| compound | space group | case | functional | lowest optical-branch frequency at the BZ center (negative for an imaginary mode) [cm^-1] |
|---|---|---|---|---|
| Ga3Sc2AlN6 | P3m1 | - | PET-MAD-S 1.6 (machine-learned potential) | 86.09 |
| MgAl2S2Se2 | R-3m | -2.4% biaxial strain in the (0001) plane, other dimensions held | PBE+D3(BJ) | 42.01 |